At the transition-state theory on optB88-vdW//r2SCAN+rVV10 (no better than guessing on published processes) level, the initial uptake of Mo(CO)6 after the inhibitor HCOOH (100 Pa; a layer with a one-molecule gap in each cell wherever it stays) on pristine Mo(110) compared with an amorphous Si3N4 surface carrying 4.3 NH2 and 4.3 NH groups per nm² (precursor at 10 Pa) (remark: r2SCAN+rVV10 missed its lab check on sticking probabilities; first steps on ideal surfaces, not a film's selectivity; one patch of a glass that a learned potential made; the slab has a lower form; this approach missed its lab check on selectivity) shows a log10 of the uptake rate ratio of Mo(110) to Si3N4 at 150 °C of -6.1 and a log10 of the uptake rate ratio of Mo(110) to Si3N4 at 250 °C of -5.5.